First-principles data

TiCrAgS4 (I212121, #24) by PBEsol+DMFT => largest local d moment surviving at long times in the paramagnet 3.063 Bohr magnetons, maximum equal-time d-shell moment 3.287 Bohr magnetons
MnSb2Te4 (P-1, #2), Cu_Mn (site 2 of 2), 1 out of 4 by PBEsol+DMFT (remark: not the ground state) => largest local d moment surviving at long times in the paramagnet 4.607 Bohr magnetons, maximum equal-time d-shell moment 4.654 Bohr magnetons
Ca3Co4Ga2 (C2/m) by PBEsol+DMFT => largest local d moment surviving at long times in the paramagnet 0.638 Bohr magnetons, maximum equal-time d-shell moment 1.482 Bohr magnetons, quasi-particle mass in units of the bare band mass 2.183
Ni2Se3 (R-3c), (10-11) surface, 5.0 Å film by PBEsol+DMFT => largest local d moment surviving at long times in the paramagnet 0.109 Bohr magnetons, maximum equal-time d-shell moment 1.091 Bohr magnetons, quasi-particle mass in units of the bare band mass 1.250
La3Rh9B2Sb (P-3m1) by PBEsol+DMFT => largest local d moment surviving at long times in the paramagnet 0.151 Bohr magnetons, maximum equal-time d-shell moment 1.231 Bohr magnetons
V3Mn4Si (R-3m), As substituting for Si, 1 in 4 by PBEsol+DMFT => largest local d moment surviving at long times in the paramagnet 0.310 Bohr magnetons, maximum equal-time d-shell moment 1.927 Bohr magnetons
L12 FeNi3 (Pm-3m, #221), Pt_Fe, 1 out of 8 by PBEsol+DMFT => largest local d moment surviving at long times in the paramagnet 2.608 Bohr magnetons, maximum equal-time d-shell moment 2.800 Bohr magnetons
CrCu4Se4 (I-42m, #121), neutral Cu_Cr, 36-atom supercell by PBEsol+DMFT => largest local d moment surviving at long times in the paramagnet 3.433 Bohr magnetons, maximum equal-time d-shell moment 3.719 Bohr magnetons
CoNbSi (F-43m, #216), Fe_Co, 1 out of 16 by PBEsol+DMFT => largest local d moment surviving at long times in the paramagnet 0.497 Bohr magnetons, maximum equal-time d-shell moment 1.700 Bohr magnetons
VMnP2O8F2 (P-1, #2), neutral Va_P, 28-atom supercell by PBEsol+DMFT => largest local d moment surviving at long times in the paramagnet 2.119 Bohr magnetons, maximum equal-time d-shell moment 2.527 Bohr magnetons
L21 AlFeCo2, Sn_Fe, 1 out of 8 by PBEsol+DMFT => largest local d moment surviving at long times in the paramagnet 2.583 Bohr magnetons, maximum equal-time d-shell moment 2.791 Bohr magnetons
T′-phase CuLa2O4 by PBEsol+DMFT => largest local d moment surviving at long times in the paramagnet 0.149 Bohr magnetons, maximum equal-time d-shell moment 0.727 Bohr magnetons
CoFe2Se4 (C2/m) by PBEsol+DMFT => largest local d moment surviving at long times in the paramagnet 0.840 Bohr magnetons, maximum equal-time d-shell moment 1.890 Bohr magnetons, quasi-particle mass in units of the bare band mass 1.873
TiTa2Sr3O9 (P-3m1, #164), N_O (next to 2 Ta), x_N = 11.1% by PBEsol+DMFT => largest local d moment surviving at long times in the paramagnet 0.205 Bohr magnetons, maximum equal-time d-shell moment 1.263 Bohr magnetons
Fe3MoHf2 (R-3m, #166), Re_Mo, 1 out of 4 by PBEsol+DMFT (remark: not the ground state) => largest local d moment surviving at long times in the paramagnet 0.464 Bohr magnetons, maximum equal-time d-shell moment 1.842 Bohr magnetons
zinc-blende CdTe (F-43m), Ni substituting for Cd, 1 in 16 by PBEsol+DMFT => largest local d moment surviving at long times in the paramagnet 0.772 Bohr magnetons, maximum equal-time d-shell moment 1.059 Bohr magnetons